InGaZnO₄ (amorphous, quench rate = 3 K/ps), In atom (bonded to 6 O; 3.90 Å from the defect) at an O vacancy holding one H (charge +1; as H on metal; the missing O was bonded to 1 In, 1 Ga and 2 Zn; nearest metals Zn at 1.7 Å, Zn at 1.8 Å, Ga at 2.1 Å, In at 3.0 Å and Zn at 3.2 Å) by HSE06 on r2SCAN geometries (remark: such values missed their lab check, which had only other elements; a learned potential made the glass; includes a lasting rearrangement of the glass) => ¹¹⁵In C_Q -227 MHz